DFT results

zircon ThGeO4 / strained cells' stresses (r2SCAN) / longitudinal modulus, as AMSET was given it 243 GPa
chalcopyrite CdSnP2 (space group I-42d), (001) surface / r2SCAN+rVV10 / surface energy 0.8 J/m2
orthorhombic RbHf2Se6 (space group Immm), wavelength: 633, thickness: 10 / r2SCAN+rVV10, for the best-conducting or the mean polarisation / photon energy at which transitions between bands give an ε2 of 1 for the best-conducting or the mean polarisation 1.51 eV
Cu2ZnSnS4 (space group I-4) / r2SCAN+rVV10 / rise of the highest Raman-active line for 1% of linear compression 14.7 cm⁻¹
tetragonal Y5AlS4 (space group I4/m) / r2SCAN meta-GGA / phonon-limited resistivity at 300 K along the best direction 22.51 μΩ cm
Ca2La2MgTi3O12 (space group P1) / DD-r2SCANH with spin-orbit coupling / excess of the least direct gap over the band gap by DD-r2SCANH 0.00 eV
tetragonal ZrPd2 (space group I4/mmm) / r2SCAN meta-GGA / volume 17 Å³/atom
trigonal MnCoGa (space group P3m1) / r2SCAN, at 300 K with vibrations / volume at 300 K with vibrations by r2SCAN 12.52 Å³ per atom
rhombohedral Ga2Hf5N3 (space group R-3m) / r2SCAN meta-GGA / shear modulus 122 GPa / Young's modulus 300 GPa
orthorhombic TlCuHfS3 (space group Cmcm) / r2SCAN meta-GGA / formation energy -1.2 eV/atom
tetragonal SrNdInO4 (space group I4mm) / r2SCAN meta-GGA / density 6.50 g/cm³ / energy above competing phases 126 meV/atom
cubic Mn3Fe8Si5 (space group Pm-3m) / r2SCAN+DMFT at 600 K with a fixed double counting, paramagnetic, from the conductivity under 0.5 eV / plasma energy of the conductivity under 0.5 eV by DMFT 2.43 eV
tetragonal CuHg2GaSe4 (space group I-42m) / r2SCAN+rVV10 / volume 25 Å³/atom
tetragonal HfCuSi2 (space group P4/nmm) / the bands' velocities (r2SCAN, with PBEsol's spin-orbit correction) / plasma energy in r2SCAN 4.48 eV
triclinic Sr3Ga4O9 (space group P-1) / strained cells' stresses (r2SCAN) / longitudinal modulus, as AMSET was given it 124 GPa
monoclinic Y7ScO12 (space group C2/c) / r2SCAN, harmonic / top of the phonon spectrum by r2SCAN 630 cm⁻¹ / lowest phonon among the waves that double the cell (negative if imaginary) by r2SCAN 71 cm⁻¹ / ratio of the lowest phonon gap's upper edge to its lower (1 if there is no gap) by r2SCAN 1.05 / harmonic heat capacity per volume at 298 K by r2SCAN 2.284 MJ/(m³·K)